Computed values

Crystal, Symmetry, System, Functional, Density of states N(E) averaged over approximately EF ± 0.4 eV [states/eV per atom]
Ge2Si5C, Pmm2, "neutral Si vacancy (V_Si) (site 3 of 3), supercell of 32 atoms", PBE, 0.192